At the SCAN level, Sn_i^{0} in orthorhombic ordered SnS1.5Se0.5 in Ima2, no. 46 (pure-element reservoirs, 24-atom supercell) (remark: doubtful: it includes the strain energy of another functional's geometry) shows a defect formation enthalpy ΔH_f of 0.59 eV.
According to DFT (LDA), V_Ge^{0} (site 6 of 8) in trigonal SiGe2 in P3m1, no. 156 (supercell size: 36 atoms, chemical potential limit: Ge-rich) (remark: doubtful: it includes the strain energy of another functional's geometry) has a defect formation enthalpy ΔH_f of 2.74 eV.
According to PET-OMat-S (machine-learned potential), a neutral Te interstitial in ScTaGe2Te2 in P4mm (24-atom cell, from the pure elements) has a defect formation enthalpy ΔH_f of 5.90 eV.
At the revPBE level, V_Y^{0} in cubic Cu4AuY in F-43m, no. 216 (pure-element reservoirs, 24-atom supercell) (remark: doubtful: it includes the strain energy of another functional's geometry) shows a defect formation enthalpy ΔH_f of 3.25 eV.